Computed values

Q: What does r2SCAN molecular dynamics give for one impact of a neutral 25 eV Kr atom on Si0.5Ge0.5(100)-(2×1):Cl surface with one Cl bonded to each dimer atom (incident at 0° to the surface normal, trajectory 0.53 Å from Cl (height 2.0 Å above the top) and 1.22 Å from a top-level Ge, 0 K slab) (remark: one trajectory, not a mean)?
A: The kinetic energy of all atoms neither sputtered nor reflected at the end of the run (583 fs) is 4.44 eV, the final potential energy gain after 583 fs is 11.49 eV and the E_diss (damping into the surrounding solid, end of the 583 fs run) is 8.32 eV.

Q: What does harmonic transition-state theory on optB88-vdW//rev-vdW-DF2 give for the reaction AlI3* → AlI2* + I* on Al-terminated Al3Ti(110) precovered with 6.4 I per nm² (lateral cell area: 1.4 nm²) (remark: the same calculation in rev-vdW-DF2 missed its lab check on clean surfaces' barriers; the layer rearranges into a higher form than its reference, and a lower one may exist; an adsorbed state may be short-lived; it may split as it lands; the layer has a lower arrangement that the search missed; the surface itself rearranges; only an estimate, as no saddle converged; may be too fast, as any rise to the separated fragments isn't counted; the reactant is unbound in this method, so this means little)?
A: The log10 of the rate constant of the forward reaction in s⁻¹ at 200 °C is 6.8, the log10 of the rate constant of the forward reaction in s⁻¹ at 300 °C is 7.7 and the log10 of the rate constant of the forward reaction in s⁻¹ at 400 °C is 8.4.

Task: estimate the r2SCAN-D4/SMD//B3LYP-D4 with 12 explicit outer waters result for the dissociation of [Bi(C4H4O6)(H2O)5]⁺ into [Bi(C4H3O6)(H2O)3], 2 H2O and H⁺ in aqueous solution (ligand, in any protonation state: L-tartrate) (remark: the same calculation in ωB97M-V/SMD missed its lab check; the method's mean absolute error on like measurements is 2.6 log units).
Answer: pKa (25 °C) 0.4

Task: estimate the HSE06 result for a Si dangling bond (backed by three N) with added H near the interface of Si3N4 on the polar faces of GaN (5.1 Å into the amorphous Si3N4 from interface 2, the N face, (000-1), of GaN against Si3N4) (remark: one site in one model; a lower structure may be missing; not checked against measurements).
Answer: binding energy of H relative to an interstitial H 1.8 Å into the amorphous Si3N4, EF at the GaN midgap (positive = bound) -0.21 eV and binding energy of H relative to an interstitial H 1.8 Å into the amorphous Si3N4, EF at the conduction-band minimum of GaN (positive = bound) 1.10 eV

Q: What does ωB97M-V//ωB97X-D3(BJ) give for the gas-phase dissociation CrO2Et2 → CrO2Et + C2H5 (remark: not checked against measurements; unsure, as CCSD(T) disagrees; the double hybrid and the other functionals disagree)?
A: The bond dissociation energy (BDE) at 0 K is 1.76 eV.

Q: What does HSE06 ΔSCF on r2SCAN geometries give for an O atom (of a hydroxyl; neighbours Zn at 1.94 Å (which has 4 O), Zn at 2.01 Å (4 O), Zn at 2.10 Å (4 O); H at 0.994 Å; 0.99 Å from the defect) at interstitial H (charge +1; as a hydroxyl; nearest metals Zn at 2.5 Å, Ga at 2.5 Å, Zn at 2.5 Å, Zn at 2.6 Å and Zn at 2.7 Å) in amorphous Ga-Zn oxide (Ga:Zn = 1:5) (remark: a learned potential made the glass; without the cell's charged background, about 0.2 eV higher per unit of positive charge)?
A: The O 1s binding energy relative to the average for oxygen in the defect-free film is 1.08 eV.

Task: estimate the PBEsol + harmonic transition-state theory on rescaled r2SCAN geometries and vibrations result for O migration by the interstitial mechanism in Ti3SiC2 [P63/mmc] (at rest O takes a site of C and pushes that atom out, in the fastest direction, within the (001) plane, under 1 bar each of H2O and H2, as if the solution stayed dilute and no compound formed) (remark: not checked against measurements; the lowest interstitial has a host atom off its site, which may take a high barrier to reach; reaching this path from the most stable site may cost more; beyond the dilute limit, so only a formal value).
Answer: common logarithm of the permeability coefficient in atoms per metre per second at 100 °C 5.2, common logarithm of the permeability coefficient in atoms per metre per second at 400 °C 12.0 and common logarithm of the permeability coefficient in atoms per metre per second at 800 °C 15.3

Q: What does PBEsol give for SnS-structured monolayer SnSiSSe with Si and Se uppermost and Sn and S lowermost (zigzag-direction polar variant, lattice of the polar phase) (remark: not checked against measurements)?
A: The energy relative to the polar phase is 55.89 meV per 4-atom cell.

Task: estimate the rev-vdW-DF2 result for atomic Cl adsorbed on Co/Si-terminated CoSi(100) precovered with 3.2 Me-amd per nm² (1.56 nm² cell, Me-amd: N,N'-dimethylacetamidinate) (remark: the layer rearranges into a lower form than its reference).
Answer: shortest Cl–Co bond length between adsorbate and surface 2.26 Å

Task: estimate the DD-PBE0 on HSE06 geometries result for a Tc-for-Hf substitution in monoclinic hafnium oxide (charge 0, spin 3/2, about C1 symmetry, nucleus: Hf with 7 O at 2.04 to 2.22 Å, 3.17 Å from the atom with the most spin).
Answer: net unpaired spin inside the atomic Voronoi polyhedron 0.003 electrons

Q: What does HSE06 on r2SCAN geometries give for a Zn atom (bonded to 5 O; 3.68 Å from the defect) at an O vacancy holding one H (charge +1; as H on metal; the missing O was bonded to 2 In, 1 Ga and 1 Zn; nearest metals In at 2.0 Å, Zn at 2.1 Å, In at 2.4 Å, Ga at 3.0 Å and Ga at 3.3 Å) in amorphous 1:3:2 indium-gallium-zinc oxide (remark: such values missed their lab check; a learned potential made the glass)?
A: The QCC C_Q for Zn-67 is 27.1 MHz.

Task: estimate the r2SCAN+rVV10 result for a Si DB backed by three Si atoms near the Si(001)/HfO2 interface (0.7 Å into the Si from interface 2, the lower (001) face of Si against HfO2, total charge 0, reaction: Si-H + H′2 → Si-H′ + HH′) (remark: one path at one site in one model; the same calculation in HSE06 missed its lab check).
Answer: IS energy vs. isolated neutral passivated site + H2(g) -0.07 eV, transition-state energy relative to the isolated neutral passivated site and gas-phase H2 1.74 eV and energy of the final configuration relative to an isolated uncharged passivated centre and one H2 molecule in vacuum 0.29 eV

Q: What does HSE06 ΔSCF on r2SCAN geometries give for a defect pair of a Ca-for-Al substitution and a C-for-Al substitution in sapphire (alumina) (charge 0, atom: C with 3 O at 1.25 to 1.33 Å and 1 Ca at 2.99 Å, part of the defect) (remark: such values missed their lab check)?
A: The C 1s core-level shift with respect to C_Al in the +1 charge state is -0.51 eV.

Task: estimate the r2SCAN with a full core hole result for an O atom (neighbours In at 2.14 Å (which has 6 O), In at 2.14 Å (6 O), In at 2.16 Å (6 O), In at 2.26 Å (6 O)) in amorphous In-Zn mixed oxide with a molar In-to-Zn ratio of 2:1 (quenched structure 8, no defects, broadening of 1 eV, energy axis shifted so the ZnO peak matches experiment) (remark: not checked against measurements; a learned potential made the glass).
Answer: cross section at the 1st of 2 maxima in the O K-edge NEXAFS spectrum 0.99 Mb and absolute height of the 2nd of 2 peaks in the oxygen K-edge absorption spectrum 1.00 Mb

Task: estimate the HSE06 result for a Ga-for-Zr substitution in monoclinic zirconia [P21/c] (charge state +1, total spin 1, approximate point group C1) (remark: a lower, rearranged state exists).
Answer: total spin population on the Ga atoms -0.01 electrons, total spin population on the O atoms 2.07 electrons and total spin population on the Zr atoms -0.06 electrons

Task: estimate the r2SCAN result for (111) cleavage through a layer of interstitial Li in carbon (C) [Fd-3m] (Li at the cleaved surface after relaxation, Li areal density 4.56 nm⁻², i.e. 1 per 4 in-plane primitive cells, uncharged cell, interlayer spacing 1.54 Å at the cut).
Answer: partial charge on lithium from Bader analysis 0.89 e, shortest lithium-carbon distance 2.137 Å, height h_Li above the highest host surface atom 1.21 Å and magnetic moment on the Li atom 0.00 μ_B

Q: What does r2SCAN give for Pt migration by the vacancy mechanism in RhSi [Pnma] (on Rh's site, paired with a vacancy of Rh, axes b < a < c, rich limits set by the pure elements or spontaneous vacancies, ignoring other compounds) (remark: this method missed its lab check; diffusion in real samples may be far faster)?
A: The Q with thermal equilibrium vacancies (Rh-rich limit) is 5.85 eV and the Q with thermal equilibrium vacancies (Si-rich limit) is 4.16 eV.

Task: estimate the r2SCAN+rVV10 result for a C atom (bonded to 2 H, N and C) of intact adsorbed HNEtMe on adsorbate-free (111) surface of CoSi2 with Si/Co/Si as its top three atomic layers (coverage = 0.91/nm2).
Answer: bonded C–H distance 1.09 Å, bonded C–N distance 1.50 Å, C–C bond length 1.51 Å and z coordinate relative to the highest non-hydrogen atom of the slab without adsorbate 2.5 Å

Q: What does HSE06 give for a defect pair of a Ti-for-Al substitution and a S-for-N substitution in 2H-aluminum nitride (charge 0, spin 1, about C3v symmetry, nucleus: S with 3 Al at 2.20 Å and 1 Ti at 2.35 Å, part of the defect, 2.35 Å from the atom with the most spin) (remark: the isotropic part lacks core polarization)?
A: The isotropic ³³S hyperfine constant is -9.77 MHz and the uniaxial hyperfine constant (A∥ − a)/2 of sulfur-33 is -0.31 MHz.

Task: estimate the r2SCAN+rVV10 result for Pca2₁ ZrO2 with 6.25% La on cation sites, compensated by vacancies on 1.56% of O sites (Zr30La2O63 SQS supercell, one configuration, matched to the polar phase's (111) plane at +3% biaxial strain, own lowest-energy orientation).
Answer: cell volume normalized per cation site 35.51 Å^3 and σ∥ (mean in-plane stress, tensile positive) 6.7 GPa

Q: What does HSE06 give for Ga vacancy near the interface of coherently strained Al0.25Ga0.75N on GaN(0001) (1.6 Å into Al0.25Ga0.75N from interface 1, Ga-face (0001) GaN against Al0.25Ga0.75N, site bonded to 4 N) (remark: one site in one model; this method missed its lab check)?
A: The Et − Ev (0/-1), GaN is 1.38 eV, the trap depth below the GaN conduction band edge, 0/-1 transition is 1.83 eV, the Et − Ev (0/-1), Al0.25Ga0.75N is 1.59 eV, the trap depth below the Al0.25Ga0.75N conduction band edge, 0/-1 transition is 2.13 eV, the Et − Ev (-1/-2), GaN is 1.73 eV and the trap depth below the GaN conduction band edge, -1/-2 transition is 1.48 eV.

Q: What does r2SCAN give for a Pb-for-Zn substitution in zinc-blende ZnSe [F-43m] (lowest-energy structure taken separately for each charge) (remark: not checked against measurements)?
A: The relaxation volume in charge state 0 is 26.6 Å^3, the dE_f/dε for biaxial strain in the (001) plane, tension positive, q = 0 is -90 meV/% and the ∂E_form/∂ε for [110] uniaxial loading with free lateral relaxation, tensile strain positive, charge 0 is -45 meV/%.

Q: What does G0W0 from r2SCAN + r2SCAN+rVV10 relaxation energies give for As at an interstitial site in ordered Mg0.5Zn0.5Se [P-4m2] (ordered alloy) (remark: a lower state may be missing; the host's gap may be too narrow; not converged with the cell's size; not checked against measurements)?
A: The trap level Et − Ev (0/+1) is 1.98 eV and the acceptor ionization energy (-1/0) is 2.35 eV.

Q: What does r2SCAN+rVV10 give for Ca/Zr co-substituted wurtzite AlN with cation-site fractions of 8.33% Ca and 8.33% Zr ((0001) film, +1% biaxial strain, Al40Ca4Zr4N48 SQS cell, homogeneous polarization switching via the h-BN-like structure)?
A: The average anion displacement relative to the cations is 1.092 Å and the effective charge of an anion over its travel is -3.03 e.